First-principles data

With SG4, we obtain for the (001) surface of barium gallium selenide (Ba2GaSe) in Cmcm (film 9.0 angstroms in thickness) a WF of 2.07 eV.
Calculations on ordered Mg0.5Zn0.5Ag(110) in Fm-3m (film 11.3 angstroms in thickness) with vdW-DF3-opt2 yield a WF of 4.50 eV.
Calculations on a (0001) film of intermetallic Pd3Ni (≈9-Å-thick layer) with LDA yield a WF of 5.48 eV.
With optPBE-vdW, we obtain for the (100) surface of Pd8AgZn2 in C2/m (19.6 Å film) a WF of 4.93 eV.
Calculations on the (100) surface of niobium cobalt phosphide (NbCoP) in Pnma (film 6.1 angstroms in thickness) with r2SCAN+rVV10 yield a WF of 4.74 eV.
Calculations on titanium monoarsenide(001) in P213 (film 12.5 angstroms in thickness) with LDA yield a WF of 4.55 eV.
With HSE06, we obtain for a (101) film of LaRu2Sb2 (about 8 Å thick (on the ordered crystal's own axes), with Bi for the outermost Sb) a WF of 4.32 eV.
Calculations on intermetallic Au4Ag3Al(110) in P4/mmm (film 6.3 angstroms in thickness) with optB88-vdW yield a WF of 4.93 eV.
Calculations on a (110) film of intermetallic Zr2Al3 (~9 Å thick ({210} of the parent cubic lattice), outermost Al replaced by Sn) with r2SCAN yield a WF of 3.70 eV.
With rev-vdW-DF2, we obtain for intermetallic YNiGa(010) in Pnma (film 8.5 angstroms in thickness) a WF of 3.84 eV.
With r2SCAN, we obtain for intermetallic LaPtPdIn(11-20) in R3m (film 9.2 angstroms in thickness) a WF of 3.83 eV.
In the lab, Sb2Te3 (R-3m) shows a work function of 4.45 eV. Calculations on diantimony tritelluride(100) in Fdd2 (film 9.9 angstroms in thickness) with r2SCAN yield a WF of 4.51 eV.
Calculations on a (110) film of intermetallic AuCu2Zn (~9 Å slab cut parallel to {101} of the tetragonal parent structure, with Hg occupying the outermost Au sites) with PBEsol (remark: doubtful) yield a WF of 4.74 eV.
Calculations on a sheet of zirconium tantalum selenide (Zr2TaSe6) in C2/m (2L) with mBEEF yield a WF of 5.28 eV.
Calculations on intermetallic ScZr4In(010) in Cmmm (film 21.2 angstroms in thickness) with HISS yield a WF of 3.90 eV.
Calculations on intermetallic Ag4Sn(101) in I4/m (film 10.6 angstroms in thickness) with vdW-DF3-opt2 yield a WF of 4.46 eV.
With WC, we obtain for Lu substituting for Hf (12-fold site) in a sheet of HfSTe (1 in 12) (remark: doubtful) a WF of 5.35 eV.
With HSE06, we obtain for the (110) surface of niobium ruthenium silicide (NbRu5Si4) in P4/mmm (film 4.1 angstroms in thickness) a WF of 4.59 eV.
Calculations on the (10-10) surface of La6GaSb2 in P-62m (14.7 Å film) with PBEsol yield a WF of 2.94 eV.
Calculations on intermetallic Ni3CuSn3(010) in Cm (film 10.1 angstroms in thickness) with LDA yield a WF of 4.76 eV.
Calculations on a (101) film of Sr2Ag (about 10 Å thick, with Ba for the outermost Sr) with PBEsol yield a WF of 2.42 eV.
Calculations on intermetallic Cu3Al(11-20) in P3m1 (film 4.0 angstroms in thickness) with r2SCAN yield a WF of 4.60 eV.
With SOGGA, we obtain for intermetallic Mg2ScZn(100) in I4/mmm (film 4.5 angstroms in thickness) a WF of 3.64 eV.
With r2SCAN, we obtain for tetragonal Al3PdCe(100) (film 8.5 angstroms in thickness) a WF of 4.06 eV.